formula, system, functional, remark, Gibbs free energy change for the reaction at 25 °C [kJ mol⁻¹]
reaction of H2SO4 with Ge(OH)3(OGe(OH)3) in aqueous solution to form S(O)2(OH)(OGe(OH)3) and Ge(OH)4, "solutes in molecular (undissociated) form, 1 M in pure water, implicit solvation only", PBE0-D3(BJ)/SMD//B3LYP-D4, checked against only a few measurements, -1.5